Calculated properties

compound, symmetry, system, method, remark, result
reaction Ni(CH2CHCH2)(Cp)* → Ni(Cp)* + CH2CHCH2* on Si-terminated NiSi2(111) precovered with 7.8 Cl per nm², -, 1.15 nm² surface supercell, r2SCAN+rVV10//rev-vdW-DF2, "the same calculation in rev-vdW-DF2 missed its lab check on clean surfaces' barriers; the surface itself rearranges; the layer rearranges into a higher form than its reference, and a lower one may exist", "reaction barrier measured from the adsorbed reactant 1.56 eV; apparent activation barrier, referenced to the gas-phase reactant 0.82 eV"
interstitial O near the interface of GeO2 on Ge(001), -, "0.6 Å into the amorphous GeO2 from interface 1, bonded to 2 Ge at charge 0, bonded to 2 Ge at charge -2", DFT (r2SCAN), one site in one model; one charge is only metastable; the defect moves or rebonds away from this site; the same calculation in HSE06 missed its lab check, (0/-2) charge transition level above the Ge VBM 0.81 eV
Ta, Im3̄m, "one nitrogen atom captured by a single vacancy, N coordinated by 6 Ta, vacancy formation energy included, N referenced to gas-phase N₂", PBEsol on rescaled r2SCAN geometries, not checked against measurements, solution energy E_sol excluding zero-point energy 0.06 eV; heat of solution with the ZPE correction calculated in r2SCAN 0.08 eV
gaseous Hf(SH)3, -, name: tris(sulfanyl)hafnium, G0W0@ωB97X-D3(BJ)//ωB97X-D3(BJ), not checked against measurements, "ionisation energy of occupied level 1, counted from the highest, degenerate levels grouped 7.4 eV; ionisation energy of occupied level 2, counted from the highest, degenerate levels grouped 10.3 eV; ionisation energy of occupied level 3, counted from the highest, degenerate levels grouped 11.0 eV; ionisation energy of occupied level 4, counted from the highest, degenerate levels grouped 12.0 eV; ionisation energy of occupied level 5, counted from the highest, degenerate levels grouped 14.2 eV; ionisation energy of occupied level 6, counted from the highest, degenerate levels grouped 22.1 eV"